Computed values

Q: What does PBEsol give for neutral Ag_{In} in intermetallic SrAg2InGa [Imm2, no. 44] (cell size N_atoms = 25)?
A: The density of states within about 0.4 eV of the Fermi energy is 0.480 states/eV per atom.

Task: estimate the HSE06 result for Mg substituting for Zn in SrPtZn [P63/mmc] (1 in 8) (remark: doubtful).
Answer: density of states within about 0.4 eV of the Fermi energy 0.288 states/eV per atom